When a single Rh adatom at a B step (with a triangular microfacet), with Mg in every second site of its edge, of Rh(111) is calculated with GGA-PBEsol (remark: the same calculation in r2SCAN+rVV10 missed its lab check on metal adatoms; the adatom is metastable, as it's lower once it enters or rearranges the surface; the added element's arrangement is assumed), the E_ads(step foot) relative to the gas-phase atom (negative = exothermic) is -5.881 eV.